First-principles data

CaMgTe4 (#14) by PBE (remark: doubtful: it includes the strain energy of another functional's geometry) → energy of mixing from MgTe2 and CaTe2 in the Pa-3 structure 7.556 meV/atom